Computed values

gaseous NF2Cl, name: chlorodifluoroamine
functional: binary-encounter-Bethe (BEB) theory on G0W0 levels//ωB97X-D3(BJ)
remark: not checked against measurements
total cross section for ionization by electron impact at 15 eV: 0.351 Å²
total cross section for ionization by electron impact at 20 eV: 1.45 Å²
total cross section for ionization by electron impact at 30 eV: 3.62 Å²
total cross section for ionization by electron impact at 50 eV: 5.92 Å²
total cross section for ionization by electron impact at 70 eV: 6.76 Å²
total cross section for ionization by electron impact at 100 eV: 7.02 Å²

three-N-backbonded Ga dangling bond plus OH near the interface between SiO2 and the polar faces of GaN, 0.7 Å into the GaN from its (0001) gallium-face interface with SiO2 (interface 1)
functional: r2SCAN
remark: one site in one model; shallow levels aren't counted; a lower structure may be missing; the passivant also bonds to other atoms; its depth differs with its charge
sole stable charge state within the GaN band gap: 0.00 e